Simulation summary

Cl:Si(111) surface, reaction P(SiH3)3(g) + Cl* → P(SiH3)2* + SiH3Cl(g) (exchange with a surface group; the two bonds swap partners) at a surface Si atom, 1.15 nm² cell; transition-state theory on rev-vdW-DF2//r2SCAN+rVV10 (remark: not checked against measurements); log10 of the rate constant of crossing the barrier in s⁻¹ (from the adsorbed state, 800 °C) -4.9; log10 of the rate constant of crossing the barrier in s⁻¹ (from the adsorbed state, 1000 °C) -2.8
α-cristobalite SiO2 cut along the (101) plane and hydroxylated to 4.9 Q³ Si–OH groups per nm², etch step (*O)Si(OH)3 + H2O(g) + NH3(g) → *OH + NH3(g) + Si(OH)4(g) (H2O breaking the last Si-O back bond, with NH3 as the proton's relay; once the site has reacted with 2 H2O), 1.63 nm² cell; transition-state theory on HSE06-D3(BJ)//r2SCAN+rVV10 with a ωB97M-V cluster correction (remark: r2SCAN+rVV10 missed its lab check on barriers; the products lie above the transition state); log10 of the rate constant of crossing the barrier in s⁻¹ (from the adsorbed state, 25 °C) -7.8; log10 of the rate constant of crossing the barrier in s⁻¹ (from the adsorbed state, 250 °C) 0.6; log10 of the rate constant of crossing the barrier in s⁻¹ (from the adsorbed state, 600 °C) 5.1
Si0.5Ge0.5(001)-(2×1) at the Si in-plane lattice parameter (ε = −2.0%), otherwise clean, reaction SiHCl2* → SiCl2* + H* (decomposition of an adsorbed fragment; the group's H moves to a surface Si atom that is three or more bonds from its site, and its Si atom bonds to a surface Ge atom that is two bonds from its site) at the two atoms of one dimer (Si-SiHCl2 and Si-H), 2.36 nm² cell; transition-state theory on RPBE//r2SCAN+rVV10 (remark: r2SCAN+rVV10 missed its lab check on barriers; a lower path may exist; one random arrangement of the alloy; the reference surface relaxed to a lower form); log10 of the rate constant of crossing the barrier in s⁻¹ (400 °C) -0.2; log10 of the rate constant of crossing the barrier in s⁻¹ (600 °C) 2.7; log10 of the rate constant of crossing the barrier in s⁻¹ (800 °C) 4.6; log10 of the rate constant of crossing the barrier in s⁻¹ (1000 °C) 5.9